Mo3S4Se2 in P3m1 was studied in HSE06+D3(BJ), where its theoretical band gap equals 1.23 eV.